DFT results

With the study of doping limits (r2SCAN+rVV10, against HSE06's band edges), we obtain for Tl4PbTe3 (I4/mcm, #140) a n-type doping limit below the conduction-band bottom of 0.11 eV and a p-type doping limit above the valence-band top of -0.47 eV. With the study of doping limits (r2SCAN, against HSE06's band edges), we obtain for Zn2GeSe4 (I-42m) a n-type doping limit below the conduction-band bottom of 0.59 eV, a p-type doping limit above the valence-band top of 0.44 eV and a lower doping limit of 0.44 eV. With the study of doping limits (r2SCAN, against HSE06's band edges), we obtain for wurtsalt ZnZrN2 (P3m1, #156) a n-type doping limit below the conduction-band bottom of 1.01 eV, a p-type doping limit above the valence-band top of 1.18 eV and a higher doping limit of 1.18 eV. With the study of doping limits (r2SCAN+rVV10, against HSE06's band edges), we obtain for CuGa2AsTe2 (I-4m2, #119) a n-type doping limit below the conduction-band bottom of 0.39 eV and a p-type doping limit above the valence-band top of -0.37 eV. With the study of doping limits (r2SCAN+rVV10, against HSE06's band edges), we obtain for rock-salt CaS a n-type doping limit below the conduction-band bottom of -1.44 eV, a p-type doping limit above the valence-band top of -0.57 eV and a lower doping limit of -1.44 eV. Calculations on GaS2 (P-1, #2) with the study of doping limits (r2SCAN+rVV10, against HSE06's band edges) yield a n-type doping limit below the conduction-band bottom of 1.28 eV. Calculations on orthorhombic MgB12C2 with the study of doping limits (r2SCAN, against HSE06's band edges) yield a n-type doping limit below the conduction-band bottom of 0.59 eV and a p-type doping limit above the valence-band top of -0.01 eV. With the study of doping limits (r2SCAN, against HSE06's band edges), we obtain for Mg2ScSbO6 (R3, #146) a n-type doping limit below the conduction-band bottom of 2.11 eV and a p-type doping limit above the valence-band top of 2.18 eV. With the study of doping limits (r2SCAN+rVV10, against HSE06's band edges), we obtain for Si3As4 (P-43m, #215) a n-type doping limit below the conduction-band bottom of -0.871 eV and a p-type doping limit above the valence-band top of -0.13 eV. With the study of doping limits (r2SCAN, against HSE06's band edges), we obtain for RbTiWO5F (Ima2, #46) a n-type doping limit below the conduction-band bottom of 1.29 eV. With the study of doping limits (r2SCAN, against HSE06's band edges), we obtain for LiLaSe2 (R-3m, #166) a n-type doping limit below the conduction-band bottom of -0.28 eV, a p-type doping limit above the valence-band top of 0.92 eV and a lower doping limit of -0.28 eV. With the study of doping limits (r2SCAN, against HSE06's band edges), we obtain for BaS3 (P-42_1m, #113) a n-type doping limit below the conduction-band bottom of 0.803 eV and a p-type doping limit above the valence-band top of -0.35 eV. Calculations on GaAsO4 (C222_1, #20) with the study of doping limits (r2SCAN, against HSE06's band edges) yield a n-type doping limit below the conduction-band bottom of 0.20 eV and a p-type doping limit above the valence-band top of 1.75 eV. Calculations on CdInSbTe (R3m, #160) with the study of doping limits (r2SCAN, against HSE06's band edges) yield a n-type doping limit below the conduction-band bottom of -0.41 eV and a p-type doping limit above the valence-band top of 0.02 eV. Calculations on chalcopyrite CaGeN2 with the study of doping limits (r2SCAN+rVV10, against HSE06's band edges) yield a n-type doping limit below the conduction-band bottom of 1.45 eV. Calculations on InI2Br (P1) with the study of doping limits (r2SCAN+rVV10, against HSE06's band edges) yield a n-type doping limit below the conduction-band bottom of -0.13 eV.